amorphous InGaZnO4, Zn atom (bonded to 5 O; to 6 O without the defect; 2.58 Å from the defect) at an O vacancy (charge 0; the missing O was bonded to 1 In, 1 Ga and 2 Zn; nearest metals Ga at 1.5 Å, Zn at 1.7 Å, In at 2.3 Å, Zn at 2.6 Å and Zn at 3.3 Å)
functional: HSE06 on r²SCAN geometries
remark: such values missed their lab check; a learned potential made the glass
quadrupole coupling C_Q of ⁶⁷Zn: 23.0 MHz